Q: What does HSE06 + SOC give for electron carriers in AgCuTe3Ti (C2/m, #12)?
A: The maximum power factor per unit relaxation time (PF/τ) at 300 K is 8.7 ×10¹⁰ W/(m K² s), the maximum power factor per unit relaxation time (PF/τ) at 600 K is 17 ×10¹⁰ W/(m K² s) and the maximum power factor per unit relaxation time (PF/τ) at 900 K is 22 ×10¹⁰ W/(m K² s).

Task: estimate the HSE06 + SOC result for electron carriers in BiO3Y (R3c, #161).
Answer: maximum power factor per unit relaxation time (PF/τ) at 300 K 11 ×10¹⁰ W/(m K² s), maximum power factor per unit relaxation time (PF/τ) at 600 K 24 ×10¹⁰ W/(m K² s) and maximum power factor per unit relaxation time (PF/τ) at 900 K 33 ×10¹⁰ W/(m K² s)

Task: estimate the r2SCAN + SOC result for p-type transport in sodalite-type Al6Ca4O12S (I-43m, #217) (remark: The holes are so heavy that they may hop rather than move in bands, which the calculation assumes).
Answer: maximum power factor per unit relaxation time (PF/τ) at 300 K 0.34 ×10¹⁰ W/(m K² s), maximum power factor per unit relaxation time (PF/τ) at 600 K 0.21 ×10¹⁰ W/(m K² s) and maximum power factor per unit relaxation time (PF/τ) at 900 K 0.15 ×10¹⁰ W/(m K² s)

Task: estimate the HSE06 + SOC result for electrons in BaAgSF (P4/nmm).
Answer: maximum power factor per unit relaxation time (PF/τ) at 300 K 2.5 ×10¹⁰ W/(m K² s), maximum power factor per unit relaxation time (PF/τ) at 600 K 6.7 ×10¹⁰ W/(m K² s) and maximum power factor per unit relaxation time (PF/τ) at 900 K 11 ×10¹⁰ W/(m K² s)